Calculated properties

- chalcopyrite magnesium silicon arsenide, temperature: 300, mass of: Mg, mass: 112.4: Boltzmann equation in PBEsol, with Mg's mass set to 112.4 share of the lattice thermal conductivity that is tunnelling between modes at 300 K by the Boltzmann equation in PBEsol, with one element's mass changed 1.52 %, share of the heat-carrying phonons' scattering that is by four-phonon collisions at 300 K by the Boltzmann equation in PBEsol, with one element's mass changed 11.7 %, free path beyond which half of the heat is carried at 300 K by the Boltzmann equation in PBEsol, with one element's mass changed 157.4 nm, lattice thermal conductivity along a at 300 K by the Boltzmann equation in PBEsol, with one element's mass changed 6.98 W/(m K), lattice thermal conductivity along b at 300 K by the Boltzmann equation in PBEsol, with one element's mass changed 6.98 W/(m K), lattice thermal conductivity along c at 300 K by the Boltzmann equation in PBEsol, with one element's mass changed 6.04 W/(m K)